First-principles data

Crystal & Symmetry & Theory & V/N [Å³ per atom] \\
\hline
cubic ordered GaAs$_{0.25}$P$_{0.75}$ & P-43m, No. 215 & WC & 21.2 \\
orthorhombic FeMo & Cmme, No. 67 & PET-OMat-S (machine-learned potential) & 13.8 \\